When alpha-lithium hexafluorovanadate(III) is calculated with r2SCAN+U, the computed E_gap is 1.85 eV.
We ran DFT-r2SCAN on Na4OCl2 in I4/mmm, No. 139 and found that its compression modulus is 31 GPa.